Computed values

Calculations on Ga solute atom at the [001] symmetric tilt Σ5 (310) grain boundary in face-centred cubic Cu (most energetically favourable site, 1 impurity atom per 0.81 nm²) with r2SCAN yield a distance from the Ga solute to the nearest Cu atom of 2.31 Å, a Bader charge of the Ga solute of 0.23 e and a Voronoi volume of the Ga solute of 12.4 Å^3.